At the DFT-LDA level, InGa2PSb2 [P3m1] (at 2 GPa) shows a density of states within about 0.2 eV of the Fermi level of 0.089 states/eV per atom.